Calculated properties

1. hydrogen interstitial close to the amorphous HfO2/amorphous In2O3 interface, host a-HfO2, depth from interface 2: 3.0 Å, bonded neighbors: 1 O at q = +1, 3 Hf at q = -1: HISS (remark: one site in one model; one charge is only metastable; not converged with the cell's size; the same calculation in HSE06 missed its lab check) transition level above valence band of amorphous In2O3 (+1/-1) 3.89 eV